Calculated properties

transition-state theory on r²SCAN+rVV10 (no better than guessing on published processes) predicts that the initial uptake of bis(cyclopentadienyl)ruthenium after the inhibitor bis(dimethylamino)dimethylsilane (100 Pa; a layer with a one-molecule gap in each cell wherever it stays) on clean TiN(100) versus amorphous SiO2 with a surface OH density of 4.1 per nm² (10 Pa precursor partial pressure) (remark: this method missed its lab check on sticking probabilities; first steps on ideal surfaces, not a film's selectivity; one patch of a glass that a learned potential made; the limits are for a further step that takes 1 s or no time; the slab has a lower form; this approach missed its lab check on selectivity; uptake on SiO2 may be too high; uptake on TiN(100) is rough) has a lower bound of log10 of the TiN(100)-to-SiO2 uptake-rate ratio at 350 °C of 9.3 and an upper bound on log10(r_TiN(100)/r_SiO2) at 350 °C of 13.4.